Computed values

Ag₆InSb (P6̄m2, hexagonal) | r²SCAN | silver 4d occupation number per atom: 9.8 | EF-referenced center of mass of the occupied Ag 4d partial DOS: -5.00 eV | indium 5s occupation number per atom: 1.5 | EF-referenced center of mass of the occupied In 5s partial DOS: -5.81 eV | indium 5p occupation number per atom: 2.6 | EF-referenced center of mass of the occupied In 5p partial DOS: -3.02 eV
LaCoNiSi₂ (I4̄m2, tetragonal) | r²SCAN | lanthanum 5d occupation number per atom: 2.4 | EF-referenced center of mass of the occupied La 5d partial DOS: -2.80 eV | lanthanum 4f occupation number per atom: 0.2 | EF-referenced center of mass of the occupied La 4f partial DOS: -2.07 eV | cobalt 3d occupation number per atom: 7.9 | EF-referenced center of mass of the occupied Co 3d partial DOS: -2.15 eV
La₄RhAu (P4/mcc, tetragonal) | r²SCAN | lanthanum 5d occupation number per atom: 2.2 | EF-referenced center of mass of the occupied La 5d partial DOS: -1.38 eV | lanthanum 4f occupation number per atom: 0.1 | EF-referenced center of mass of the occupied La 4f partial DOS: -1.50 eV | rhodium 4d occupation number per atom: 8.3 | EF-referenced center of mass of the occupied Rh 4d partial DOS: -2.52 eV
YbCo4O8 (C2/m) | r2SCAN+U | ytterbium 5d occupation number per atom: 1.0 | centre of gravity of the occupied Yb 5d states with respect to the top of the valence band: -4.10 eV | ytterbium 4f occupation number per atom: 13.1 | centre of gravity of the occupied Yb 4f states with respect to the top of the valence band: -1.91 eV | cobalt 3d occupation number per atom: 7.1 | centre of gravity of the occupied Co 3d states with respect to the top of the valence band: -2.64 eV
LaCoSi (P4/nmm, tetragonal) | r2SCAN+rVV10 | silicon 3p occupation number per atom: 2.9 | EF-referenced center of mass of the occupied Si 3p partial DOS: -3.02 eV
KNO₂ (P2₁/c, monoclinic) | r²SCAN | potassium 3p occupation number per atom: 6.0 | centre of gravity of the occupied K 3p states with respect to the top of the valence band: -12.09 eV | nitrogen 2p occupation number per atom: 2.5 | centre of gravity of the occupied N 2p states with respect to the top of the valence band: -5.90 eV | oxygen 2p occupation number per atom: 4.5 | centre of gravity of the occupied O 2p states with respect to the top of the valence band: -3.60 eV
BaMgMoF7 (P21/c) | r2SCAN+U | barium 5p occupation number per atom: 6.0 | centre of gravity of the occupied Ba 5p states with respect to the top of the valence band: -10.90 eV | molybdenum 4d occupation number per atom: 3.8 | centre of gravity of the occupied Mo 4d states with respect to the top of the valence band: -2.33 eV | fluorine 2p occupation number per atom: 5.7 | centre of gravity of the occupied F 2p states with respect to the top of the valence band: -4.09 eV
Rb4YPu3O12 (Immm) | r2SCAN+U | plutonium 5f occupation number per atom: 4.7 | centre of gravity of the occupied Pu 5f states with respect to the top of the valence band: -1.88 eV | oxygen 2p occupation number per atom: 4.7 | centre of gravity of the occupied O 2p states with respect to the top of the valence band: -2.36 eV
Ba₆In₅N (R3̄c, rhombohedral) | r²SCAN | barium 5p occupation number per atom: 6.0 | EF-referenced center of mass of the occupied Ba 5p partial DOS: -14.12 eV | indium 5s occupation number per atom: 1.4 | EF-referenced center of mass of the occupied In 5s partial DOS: -4.95 eV | indium 5p occupation number per atom: 2.6 | EF-referenced center of mass of the occupied In 5p partial DOS: -1.50 eV
CsSn₂VF₈ (P1̄, triclinic) | r2SCAN+U | cesium 5p occupation number per atom: 6.0 | centre of gravity of the occupied Cs 5p states with respect to the top of the valence band: -7.31 eV | tin 5s occupation number per atom: 1.7 | centre of gravity of the occupied Sn 5s states with respect to the top of the valence band: -3.64 eV | tin 5p occupation number per atom: 0.9 | centre of gravity of the occupied Sn 5p states with respect to the top of the valence band: -4.01 eV
Li₂AcPO (Cmcm, orthorhombic) | r²SCAN | actinium 6d occupation number per atom: 1.6 | centre of gravity of the occupied Ac 6d states with respect to the top of the valence band: -3.43 eV | actinium 5f occupation number per atom: 0.5 | centre of gravity of the occupied Ac 5f states with respect to the top of the valence band: -2.95 eV | phosphorus 3p occupation number per atom: 4.3 | centre of gravity of the occupied P 3p states with respect to the top of the valence band: -1.72 eV
colquiriite LiCaAlF₆ | r²SCAN | aluminum 3p occupation number per atom: 0.5 | centre of gravity of the occupied Al 3p states with respect to the top of the valence band: -2.69 eV | fluorine 2p occupation number per atom: 5.7 | centre of gravity of the occupied F 2p states with respect to the top of the valence band: -1.33 eV
MgIrZn (Imma, orthorhombic) | r²SCAN | iridium 5d occupation number per atom: 8.5 | EF-referenced center of mass of the occupied Ir 5d partial DOS: -2.54 eV | zinc 3d occupation number per atom: 9.9 | EF-referenced center of mass of the occupied Zn 3d partial DOS: -7.48 eV
ScHf₅ (Cm, monoclinic) | r²SCAN | scandium 3d occupation number per atom: 1.8 | EF-referenced center of mass of the occupied Sc 3d partial DOS: -1.24 eV | hafnium 5d occupation number per atom: 3.1 | EF-referenced center of mass of the occupied Hf 5d partial DOS: -1.58 eV
BaLaMgSbO₆ (F4̄3m, cubic) | r²SCAN | antimony 5s occupation number per atom: 0.6 | centre of gravity of the occupied Sb 5s states with respect to the top of the valence band: -7.50 eV | antimony 5p occupation number per atom: 1.0 | centre of gravity of the occupied Sb 5p states with respect to the top of the valence band: -4.32 eV | oxygen 2p occupation number per atom: 5.2 | centre of gravity of the occupied O 2p states with respect to the top of the valence band: -1.87 eV
Mg6IrAg5 (Immm) | r²SCAN | iridium 5d occupation number per atom: 8.8 | EF-referenced center of mass of the occupied Ir 5d partial DOS: -2.15 eV | silver 4d occupation number per atom: 9.9 | EF-referenced center of mass of the occupied Ag 4d partial DOS: -5.40 eV